DFT results

With rev-vdW-DF2, we obtain for Ta(C$_2$H$_4$)(CH$_3$)$_3$Cl adsorbate on Al$_3$Ta(110), Al-terminated a shortest Ta-Al distance (adsorbate Ta, surface Al) of 2.88 Å, a d$_{min}$(Ta_ads-Ta_surf) of 3.01 Å, a shortest C-Al distance (adsorbate C, surface Al) of 2.07 Å, a shortest Cl-Al distance (adsorbate Cl, surface Al) of 2.30 Å, a longest Ta–C bond in the adsorbed species of 2.57 Å and a r(C–C) within the adsorbate of 1.48 Å.